{"formula": "FePt", "sg": "R-3m", "xc": "DFT (PBE)", "density of states within about 0.2 eV of the Fermi level [states/eV per atom]": 0.766, "mean Fermi velocity [10⁵ m/s]": 4.442, "spin polarisation near the Fermi level [%]": -51.04, "largest spin moment on one atom [μB]": 2.923, "experiment": "FePt (CuAuI type, P4/mmm): ordered moment 2.8 μB (for Fe, 300 K, atomically ordered)"}
{"formula": "MgZn2Se3", "sg": "P3m1", "xc": "DFT (r2SCAN)", "formation energy [eV per atom]": -1.0}
{"formula": "alpha-B", "xc": "DFT (PBEsol)", "static dielectric constant": 10, "experiment": "B (phase not stated): static permittivity 13 (at 0.5 MHz)"}
{"formula": "ordered In0.5Ga0.5P", "sg": "R3m", "case": "on the lattice of InGaAs2", "xc": "DFT (r2SCAN)", "mean distance to the nearest neighbour [Å]": 2.495, "mean distance from the P site to its 4 nearest neighbours [Å]": 2.554}
{"formula": "alpha′-Ag3In", "sg": "Pm-3m", "case": "+1.6% biaxial strain in the (111) plane, other dimensions held", "xc": "PET-OMAD-S (machine-learned potential)", "lowest optical phonon at the zone centre (negative if imaginary) [cm⁻¹]": 83.19}
{"formula": "Ni2Cu5", "sg": "C2/m", "case": "-3% biaxial strain in the (001) plane", "xc": "PW91", "density of states within about 0.2 eV of the Fermi level [states/eV per atom]": 0.590, "energy relative to the unstrained cell [meV/atom]": 15.08, "mean in-plane stress, positive in tension [GPa]": -7.777}
{"formula": "ZnMn2Te4", "sg": "Fd-3m", "case": "+1.6% biaxial strain in the (110) plane", "xc": "rev-vdW-DF2", "density of states within about 0.4 eV of the Fermi level [states/eV per atom]": 0.525, "spin polarisation near the Fermi level [%]": 33.62, "largest spin moment on one atom [μB]": 3.758}
{"formula": "PbCdSSe", "sg": "R3m", "case": "at 1 GPa", "xc": "r²SCAN+D3(BJ)", "hole mass (harmonic mean over directions) [m_e]": 0.438}
{"formula": "HfPtSe4", "sg": "P2/m", "case": "at 8 GPa", "xc": "PBE+D3(BJ)", "volume [Å³ per atom]": 19}
{"formula": "chalcostibite-type CuSbSe2", "case": "-2% biaxial strain in the (010) plane", "xc": "DFT (PBE)", "energy relative to the unstrained cell [meV/atom]": 4.692, "mean in-plane stress, positive in tension [GPa]": -1.519}
{"formula": "CsGeI2Br", "sg": "Pmmm", "case": "-1% uniaxial strain along [100]", "xc": "DFT (PBE)", "lattice constant a [Å]": 4.433, "lattice constant b [Å]": 5.531, "lattice constant c [Å]": 8.229, "density [g/cm³]": 4.438, "mean distance to the nearest neighbour [Å]": 3.145, "shortest distance from Br to its first shell of neighbours [Å]": 2.765}
{"formula": "Mn3Ni3Ge2", "sg": "R-3m", "xc": "DFT (PBE)", "net magnetic moment [μB per atom]": 0.7}
{"formula": "MoReSe4", "sg": "Cm", "xc": "r²SCAN+D3(BJ)", "formation energy [eV per atom]": -0.5}
{"formula": "SrLaGaO4", "sg": "I4mm", "xc": "DFT (PBE)", "calculated band gap [eV]": 3.4}
{"formula": "β-SnSe", "sg": "Cmcm", "xc": "r²SCAN+rVV10", "remark": "without LO-TO splitting", "highest zone-center phonon frequency [cm⁻¹]": 171}
{"formula": "cubic BaTiO3", "sg": "Pm-3m", "xc": "DFT (PBE)", "density [g/cm³]": 5.964, "mean distance to the nearest neighbour [Å]": 2.176, "lattice constant a [Å]": 4.019, "mean distance from the Ba site to its 12 nearest neighbours [Å]": 2.842, "experiment": "density 6.02 g/cm³ (cubic), a = 4.005 Å (cubic perovskite, above 120 C)"}